Simulation summary

HSE06-D3(BJ)//r²SCAN+rVV10 gives tetrakis(dimethylamido)hafnium adsorbed on a full inhibitor layer of butyltrihydroxysilane (bound by Si(nBu)(OH)3 + H* → SiC4H11O2* + H2O; 2.8 per nm²), less one molecule per cell, on amorphous SiO₂ film surface with an areal OH density of 4.1/nm² (slab cell with a surface area of 1.45 nm²) (remark: not checked against measurements; a better pose may have been missed; one patch of a glass that a learned potential made; the slab has a lower form) a molecular E_ads, negative for exothermic adsorption of -1.03 eV.
rev-vdW-DF2//r²SCAN+rVV10 predicts that WF6 adsorbed on a full inhibitor layer of acetylacetone (enol) (bound by Hacac + NH2* → C5H7O2* + NH3; 3.4 per nm²) on amorphous Si₃N₄, surface groups: 4.3 NH₂/nm² + 4.3 NH/nm² (slab cell with a surface area of 1.16 nm²) (remark: not checked against measurements; its electronic state is in doubt; one patch of a glass that a learned potential made; the slab has a lower form) has a molecular E_ads, negative for exothermic adsorption of -0.29 eV.